Calculated properties

Compound; System; Method; Remark; Stable charge state at the Si VBM [e]; q at E_F = E_CBM of Si [e]
interstitial H atom near the interface of a Si3N4 layer on Si(111); 0.1 Å into the amorphous Si3N4 from interface 2, bonded to 1 N at charge +1, bonded to 1 Si at charge -1; HSE06; "one site in one model; shallow levels aren't counted"; 1; -1